Calculated properties

Q: What does r²SCAN on HSE06 geometries give for the complex formed by a Cl dopant on a C site and an interstitial O atom in 4H-silicon carbide in P6₃mc (4H polytype, charge 0, spin 1/2, on the quasi-cubic site of C, about Cs symmetry, nucleus: Cl with 2 Si at 2.10 to 2.21 Å and 1 O at 2.29 Å, part of the defect, 2.21 Å from the atom with the most spin)?
A: The ³⁵Cl nuclear quadrupole coupling constant e²qQ/h is -28.7 MHz and the net unpaired spin inside the atomic Voronoi polyhedron is 0.019 electrons.

Task: estimate the hybrid DFT (HSE06) result for the complex formed by a Cl dopant on an O site and a vacancy on the O sublattice in sapphire (alumina) (charge 0, spin 1/2, about C1 symmetry, nucleus: Cl with 4 Al at 2.17 to 2.33 Å, part of the defect, 2.27 Å from the atom with the most spin).
Answer: ³⁵Cl nuclear quadrupole coupling constant e²qQ/h 15.0 MHz, ηQ 0.50, net unpaired spin inside the atomic Voronoi polyhedron 0.019 electrons, s-projected spin magnetization within the atom's PAW sphere 0.002 electrons, p contribution to the site's PAW-sphere spin magnetisation 0.002 electrons and d-projected spin magnetization within the atom's PAW sphere 0.006 electrons

Q: What does hybrid DFT (HSE06) give for a substitutional Cl atom in cubic diamond (carbon) (charge -1, spin 1, about C2v symmetry, nucleus: Cl with 4 C at 1.73 to 2.08 Å, part of the defect, 2.08 Å from the atom with the most spin)?
A: The ³⁵Cl nuclear quadrupole coupling constant e²qQ/h is -59.8 MHz, the ηQ is 0.03, the net unpaired spin inside the atomic Voronoi polyhedron is 0.368 electrons, the s-projected spin magnetization within the atom's PAW sphere is 0.057 electrons, the p contribution to the site's PAW-sphere spin magnetisation is 0.263 electrons and the d-projected spin magnetization within the atom's PAW sphere is 0.039 electrons.